SevenNet-0 (machine-learned potential) gives ordered Zr0.5Ti0.5Si [Pmn21] an atomic volume of 16.4 Å³/atom.
DFT-PBEsol predicts that a (010)-oriented surface of HfSnO4 [P21/c] (7.2 Å slab) has an electron affinity of 5.43 eV.
DFT (LDA) gives a (11-20)-oriented surface of CoFe [R-3m] (5.1 Å slab) a magnetization M of 2.21 μB/atom.
PET-OMat-S (machine-learned potential) predicts that the neutral iron vacancy (next to 4 Co and 8 Cu) in Fe2Co3Cu3 [P4mm] (32-atom cell, chemical potentials of the pure elements) has a formation energy of 1.31 eV.
DFT-PBE predicts that a (010)-oriented surface of sinoite (disilicon dinitride oxide) (11.1 Å slab) has a surface energy γ of 2.00 J/m^2.
DFT (r2SCAN) predicts that a tantalum-on-titanium substitution in rutile titania (substitution level 1/8) (remark: doubtful) has a total spin moment per cell of 0.382 μB and a maximum local spin moment of 0.048 μB.
DFT (LDA) predicts that Sc2GaAlN4 [Cm] has an electron effective mass m* of 0.38 mₑ.
DFT-PBE gives In2GaAlAsP3 [Pmm2] a ρ_calc of 4.241 g/cm3, an average nearest-neighbour interatomic distance of 2.459 Å, a lattice constant a of 4.091 Å, a unit-cell edge length b of 8.156 Å, a c of 5.799 Å and a mean As–neighbor distance (4 nearest neighbors) of 2.553 Å.